Calculated properties

Within GGA-PBE, half-Heusler ScPtSb in F-43m, no. 216 is found to have a min. optical phonon freq. at Γ (imag. as negative) of 148.7 cm^-1.
Y2GeSiO7 in Cm, no. 8 was studied in GGA-PBE, where its formation energy from the elements equals -2.9 eV atom⁻¹.
Within GGA-PBE, a sheet of C (+1% uniaxial strain in its plane, at right angles to a shortest lattice vector) is found to have a min. optical phonon freq. at Γ (imag. as negative) of 874.7 cm^-1.
La2RuGaO6 in I4/m was studied in GGA-PBE (remark: doubtful: it includes the strain energy of another functional's geometry), where its formation energy from the elements equals -2.3 eV atom⁻¹.
Within GGA-PBEsol, RhCo2Ni in P4/mmm is found to have a mass per unit volume of 10.22 g/cm^3, an average nearest-neighbor distance of 2.477 Å, a lattice parameter a of 2.539 Å, a c lattice constant of 7.039 Å and an average of the 12 shortest interatomic distances from the Rh site of 2.562 Å.
Within GGA-PBE, CuCd3Zn2O6 in P3m1 is found to have a net magnetic moment μ of 0.1 μB per atom.
Within DFT-LDA, a two-dimensional structure of Sn2Cd2S3Te is found to have a density of electronic states g(E) within roughly 0.2 eV on either side of the Fermi level of 0.203 states/eV per atom.
Within PET-OMat-S (machine-learned potential), PbSnSTe in Pmmn, no. 59 (uniaxial strain ∥ [001]: +1.2%) is found to have a min. optical phonon freq. at Γ (imag. as negative) of -41.99 cm^-1.
Within HSE, zinc-blende SiGe is found to have a theoretical band gap of 1.1 eV. When Si0.5Ge0.5 (alloy, amorphous) is measured, the optical gap is 1.43 eV (film, hydrogenated a-Si,Ge:H, about 50 at.% Ge, magnetron sputtered, Tauc plot).
Within MACE-MPA-0 (machine-learned potential), theta-aluminum(III) oxide (+3.38% shear, axes [001] and [010]) is found to have a min. optical phonon freq. at Γ (imag. as negative) of 181.1 cm^-1.
Cd2SSe in Pmn21, no. 31 was studied in Stillinger-Weber (force field), where its V/N equals 26 Å³ per atom.
Within GGA-PBEsol, Sb4Al2P3As3 in P3m1, no. 156 (remark: doubtful: it includes the strain energy of another functional's geometry) is found to have a formation energy from the elements of 0.1 eV atom⁻¹.
Within GGA-PBE, Ir2GeSi in P21 is found to have a shortest Ge nearest-neighbour distance of 2.518 Å and a largest Ge–ligand distance in the first coordination shell of 3.041 Å.
ThNi2Ge2 in I4/mmm, no. 139 was studied in GGA-PBEsol, where its density of electronic states g(E) within roughly 0.2 eV on either side of the Fermi level equals 0.571 states/eV per atom.
Within revPBE, PtCu3 in Pm-3m, no. 221 (P = 7.5 GPa) is found to have a theoretical band gap of 0.0 eV. As measured, PtCu3 (ordered L1_2, Pm-3m) at ambient pressure has a band gap of 0 eV (metallic, no gap).
Sr3HfTi2O9 in P4/mmm, no. 123 (uniaxial strain ∥ [001]: -2.4%) was studied in r²SCAN, where its theoretical lowest direct bandgap equals 2.624 eV.
A two-dimensional structure of moly disulfide (MoS2) (biaxial strain ε∥ = -1.2%) was studied in HSE06@PBE, where its IP equals 6.0 eV.
AlB3N3P in Pmm2 was studied in MACE-MPA-0+D3(BJ) (machine-learned potential), where its V/N equals 11 Å³ per atom.
tellurium-I was studied in PBE+rVV10L (remark: doubtful: the gap is so narrow that the bands may be crossed or inverted), where its theoretical lowest direct bandgap equals 0.048 eV. In the lab, Te (P3121) shows a band gap of 0.33 eV (298 K).
LaInSc2O6 in R3, no. 146 (in the LaYSc2O6 lattice) was studied in GGA-PBEsol, where its average nearest-neighbor distance equals 2.137 Å and its average of the 6 shortest interatomic distances from the In site equals 2.252 Å.
Within SevenNet-0 (machine-learned potential), lutetium orthoniobate (LuNbO4) in P-4m2, no. 115 is found to have a V/N of 11 Å³ per atom.
Within GGA-PBE, GeSiN2O in Cm (-1.5% biaxial strain in the (001) plane) is found to have a theoretical lowest direct bandgap of 4.012 eV.
Within vdW-DF-C09, Ni2GeO4F2 in Pnma, no. 62 is found to have a net magnetic moment μ of 0.2 μB per atom.
PbBi2ZrO6 in R32, no. 155 was studied in rSCAN (remark: doubtful: it includes the strain energy of another functional's geometry), where its formation energy from the elements equals -1.7 eV atom⁻¹.
Within GGA-PBE, Co4GeSi in P-6m2, no. 187 (P = 6 GPa) is found to have a V/N of 11 Å³ per atom.
Within PET-OMAD-S (machine-learned potential), PbMg2SSe2 in P-3m1, no. 164 is found to have a shear modulus (VRH average) of 34.80 GPa, an E_VRH of 87.72 GPa, a C11 of 98.86 GPa, a C12 of 38.97 GPa, a C13 of 40.66 GPa and a C33 of 112.2 GPa.
Within GGA-PBEsol, FeZnB8 in C2/m is found to have an average of the 12 shortest interatomic distances from the Zn site of 2.243 Å.
Within SevenNet-l3i5+D3(BJ) (machine-learned potential), tetradymite-type Sb2SeTe2 (+2.25% shear, axes [11-20] and [0001]) is found to have a min. optical phonon freq. at Γ (imag. as negative) of 40.71 cm^-1.
Within WC, ZrW2TiSi4 in Pm, no. 6 ((001) in-plane biaxial strain of +1.5%, no out-of-plane cell relaxation) is found to have a density of electronic states g(E) within roughly 0.2 eV on either side of the Fermi level of 0.682 states/eV per atom.
Within PET-OMat-S (machine-learned potential), Ta5VC6 in P-3m1, no. 164 (uniaxial strain ∥ [11-20]: -1.5%) is found to have an E(ε) − E(0) of 3.235 meV atom⁻¹ and a uniaxial stress (tension positive) of -6.428 GPa.
Within SevenNet-l3i5 (machine-learned potential), AgTiS2 in R3m, no. 160 is found to have a C11 of 107.0 GPa, a C12 of 43.12 GPa, a C13 of 51.55 GPa, a C33 of 106.3 GPa and a C44 of -365.4 GPa.
Within GGA-PBE, MnFeCo6 in P4/mmm, no. 123 (remark: doubtful) is found to have a net magnetic moment μ of 1.7 μB per atom.